β-Ga2O3 (C2/m), Co on Ga's site, octahedral Ga site, neutral, 1e20 defects/cm³ by PBEsol (partly with r2SCAN force constants) + T-matrix and Boltzmann transport (remark: the same calculation in r2SCAN missed its lab check; the longest shear waves are probably too slow) → mean defect scattering rate of 1 THz phonons 0.086 ns⁻¹